Within r2SCAN+SOC, the cesium manganese oxide Cs$_{3}$MnO$_{3}$ in P$\bar{1}$ is found to have a magnetic anisotropy constant of 0.63 MJ/m³ and a magnetic anisotropy energy of 0.65 meV per magnetic atom.
Within r2SCAN, AsLiO$_{6}$Te in P$\bar{3}$1c is found to have a distance to the next valence band of 0.00 eV.